DFT results

Formula, Symmetry, measured, Functional, Remark, Result
W2TiB2, P4/mbm, -, SevenNet-0 (machine-learned potential), -, bulk elastic modulus 264 GPa
Heusler HfCo2Ga, -, saturation moment per atom 0.135 μB (at 4.2 or 5 K), DFT-PBEsol, -, net magnetic moment μ 0.2 μB/atom
CSi7, R3, -, DFT-PBEsol, "doubtful: the cells may differ in a second way, such as a distortion that only some of them made, so their differences needn't come from the stated change", bulk elastic modulus 54 GPa
IrAg7, Fm-3m, -, HISS, -, cell volume per atom 17 Å³/atom